Simulation summary

## WMo2Si6 [C222]
PBE results
lowest optical phonon frequency at Γ (imaginary shown as negative): 168.0 1/cm

## cubic perovskite KNbO3, +1.2% [111] uniaxial strain
PET-MAD-S 1.6 (machine-learned potential) results
lowest optical phonon frequency at Γ (imaginary shown as negative): -218.7 1/cm

## YPtCu4 [F-43m]
PET-OMat-S (machine-learned potential) results
lowest optical phonon frequency at Γ (imaginary shown as negative): 76.53 1/cm

## MoW2S9 [Cmmm]
PET-MAD-S 1.6 (machine-learned potential) results
lowest optical phonon frequency at Γ (imaginary shown as negative): -118.4 1/cm

## Ga2PSb [P-4m2]
MACE-MPA-0+D3(BJ) (machine-learned potential) results
lowest optical phonon frequency at Γ (imaginary shown as negative): 72.50 1/cm

## CsICl2 [R-3m], under +4.5% shear between [0001] and [1-100]
PBE results
lowest optical phonon frequency at Γ (imaginary shown as negative): 33.34 1/cm

## TaAs [I41md], +0.5% biaxial strain in the (001) plane
MACE-MPA-0 (machine-learned potential) results
lowest optical phonon frequency at Γ (imaginary shown as negative): 111.0 1/cm

## Ga2AlN2Sb [Imm2]
PBEsol results
lowest optical phonon frequency at Γ (imaginary shown as negative): 45.32 1/cm

## w-BAs
PBE results
lowest optical phonon frequency at Γ (imaginary shown as negative): 132.9 1/cm
direction-averaged optical dielectric constant: 9.681

## In3GaP4 [Amm2], +3.38% shear strain between [100] and [010]
PBE results
lowest optical phonon frequency at Γ (imaginary shown as negative): 54.24 1/cm

## NaAgO2 [C2/m], +4.5% shear strain between [010] and [100]
vdW-DF-C09 results
lowest optical phonon frequency at Γ (imaginary shown as negative): 160.1 1/cm

## Al3As2Sb [P3m1], biaxially strained by +1% in the (10-10) plane
PET-OMat-S (machine-learned potential) results
lowest optical phonon frequency at Γ (imaginary shown as negative): 52.14 1/cm

## ordered AlP0.5As0.5 [P3m1], biaxially strained by +3% in the (0001) plane
GFN1-xTB (tight binding) results
lowest optical phonon frequency at Γ (imaginary shown as negative): 71.78 1/cm

## ordered CsCl0.5Br0.5 [Fm-3m]
r2SCAN results
lowest optical phonon frequency at Γ (imaginary shown as negative): 59.47 1/cm

## PdNiSi [F-43m]
MACE-MPA-0 (machine-learned potential) results
lowest optical phonon frequency at Γ (imaginary shown as negative): 169.0 1/cm

## wurtzite InN [P63mc], -2.25% biaxial strain in the (0001) plane
PBEsol results
lowest optical phonon frequency at Γ (imaginary shown as negative): 78.61 1/cm